Task: estimate the r2SCAN meta-GGA result for PtRh₂ [#139].
Answer: ρ 15.58 g/cm^3, mean nearest-neighbor separation 2.672 Å, cell parameter a 2.718 Å, lattice parameter c 11.57 Å and mean Rh-site bond distance (CN = 12) 2.709 Å